Compound, Space group, Method, Result, expt.
MgSnO2, P-6m2, GGA-PBEsol, "ρ_calc 4.721 g/cm³; average nearest-neighbor distance 2.237 angstrom; lattice parameter along the a axis 3.875 angstrom; lattice constant c 4.733 angstrom; ⟨dNN⟩ (Sn site, 5-fold coordination) 2.289 angstrom", -
A15 NiV3, -, GGA-PBE, "ρ_calc 6.908 g/cm³; average nearest-neighbor distance 2.403 angstrom; lattice parameter along the a axis 4.668 angstrom; ⟨dNN⟩ (Ni site, 12-fold coordination) 2.609 angstrom", a = 4.71 Å (A15)